DFT results

clean (0001) surface of hexagonal La2O3, C atom (bonded to 2 H, C and S) of intact adsorbed EtSH, surface coverage 0.83 nm⁻² | r2SCAN on r2SCAN+rVV10 geometries (remark: at best metastable, as a reacted form is lower) | Q_Bader of C (ground state) -0.08 e